Calculated properties

| compound | space group | case | method | remark | result |
|---|---|---|---|---|---|
| cleavage of the W–O bond by HF in water for the WO2(OH)-OWO2OH cluster model of WO3 | - | 3 additional explicit H₂O, etchant at 1 mol L⁻¹, path starting with binding of the new group at the metal center | r²SCAN-D4/SMD//B3LYP-D4 | this method missed its lab check; includes the metal's uptake of water; the metal may hold too few waters; forms with a further bridge, which can be much lower, were left out | Gibbs energy of the reactant complex relative to the separated reactants (25 °C) -24.0 kJ/mol; Gibbs energy of the intermediate relative to the separated reactants (with the bond whole and a new group other than water on the metal, 25 °C) -53.8 kJ/mol; Gibbs energy of the second transition state relative to the separated reactants (W-O breaks, 25 °C) -14.2 kJ/mol; Gibbs energy of the product complex relative to the separated reactants (25 °C) -17.9 kJ/mol |
| diamond (C) | - | substitutional Ce atom, electrically neutral, 1x10^20 defects/cc | r²SCAN + T-matrix and Boltzmann transport | this method missed its lab check | lattice thermal conductivity at 300 K (free paths limited by boundaries to 20 nm) 58.9 W/(m K); lattice thermal conductivity at 300 K (free paths limited by boundaries to 100 nm) 150 W/(m K); lattice thermal conductivity at 300 K (free paths limited by boundaries to 1000 nm) 265 W/(m K) |
| gaseous MoO2(OiPr)⁺ | - | singlet, cation of: isopropoxodioxomolybdenum | ωB97X-D3(BJ) | - | shortest Mo-O distance (center to ligand) 1.650 Å; longest Mo-O distance (center to ligand) 1.775 Å; smallest O-Mo-O angle 106 degrees; largest O-Mo-O angle 109 degrees |
| Ca-doped tetragonal (P42/nmc) HfO2 with Ca on 3.12% of cation sites and compensating vacancies on 1.56% of O sites | - | in-plane cell vectors of the polar phase's (111) plane scaled by 0% biaxial strain, own orientation of lowest energy, one special quasi-random Hf31CaO63 cell | PBEsol | not checked against measurements; the tetragonal cell is distorted, and is tetragonal only on average | shortest edge of the pseudocubic cell 5.063 Å; middle edge of the pseudocubic cell 5.079 Å; longest edge of the pseudocubic cell 5.159 Å |
| CCHCHCHCHC adsorbed on Ru(10-15) | - | - | RPBE//rev-vdW-DF2 | the same calculation in rev-vdW-DF2 missed its lab check | formation energy (against CH4(g) and H2(g)) 6.57 eV |
| gas-phase reaction Pt(CO)3(NH3) → Pt(CO)2(NH3) + CO | - | - | a collision-limit estimate on r²SCAN-D4//PBE0-D3(BJ) | not checked against measurements | log10 of an upper bound on the high-pressure rate constant in s⁻¹ (200 °C) 8.7; log10 of an upper bound on the high-pressure rate constant in s⁻¹ (300 °C) 10.3; log10 of an upper bound on the high-pressure rate constant in s⁻¹ (400 °C) 11.4 |
| gallium nitride GaN | - | missing Ga atom next to Ga-site Mg, charge -1, spin 3/2, about C1 symmetry, nucleus: Ga with 4 N at 1.89 to 1.96 Å, 1.89 Å from the atom with the most spin | HSE06 | - | quadrupole coupling eQVzz/h of ⁶⁹Ga -12.1 MHz; field-gradient asymmetry η 0.89; net spin on the atom (in its Voronoi cell) -0.002 electrons; net s spin on the atom (in its PAW sphere) -0.006 electrons; net p spin on the atom (in its PAW sphere) -0.010 electrons; net d spin on the atom (in its PAW sphere) 0.011 electrons |
| vapor-phase oxidative addition (OA) step RhCl(CO) + H2O → RhH(OH)Cl(CO) | - | - | ωB97X-D3(BJ) | - | Hirshfeld charge on the Rh in the product 0.50 e |
| amorphous In2O3 (a-In2O3) | - | O atom (bonded to 4 In; 3.10 Å from the defect) at an O vacancy holding two H (charge +2; as one H on metal and a hydroxyl; the missing O was bonded to 4 In; nearest metals In at 1.9 Å, In at 2.2 Å, In at 2.3 Å, In at 2.5 Å and In at 3.7 Å) | LAK on r²SCAN geometries | such values missed their lab check; a learned potential made the glass | quadrupole coupling C_Q of ¹⁷O -2.24 MHz |
| a free-standing (110) film of 8 cation layers cut from polar orthorhombic (Pca21) Hf0.5Zr0.5O2 | - | polar axis c, Hf and Zr in alternate planes, in-plane lattice relaxed, with areas as cut, bare | one-shot HSE06 on r²SCAN+rVV10 orbitals and geometries | this method missed its lab check; the k-mesh can miss a band edge | ionisation energy (from the bulk band edge, mean of both faces) 6.98 eV |
| NaAu2 intermetallic | Fd-3m | r2SCAN-relaxed structure | PBEsol | - | ballistic conductance per area (across the (001) plane) 0.487 ×10¹⁵ S/m²; ballistic conductance per area (across the (110) plane) 0.487 ×10¹⁵ S/m²; ballistic conductance per area (across the (111) plane) 0.461 ×10¹⁵ S/m² |
| α-quartz SiO2 | P3221 | Al on Si's site next to B on Si's site, charge -1, spin 1/2, about C1 symmetry, nucleus: Si with 4 O at 1.59 to 1.63 Å, 3.24 Å from the atom with the most spin | HSE06 | HSE06, which gave the structure, may spread the hole too far; the isotropic part lacks core polarization | isotropic ²⁹Si hyperfine coupling a 2.27 MHz; axial ²⁹Si hyperfine coupling b (A∥ = a + 2b) -0.41 MHz |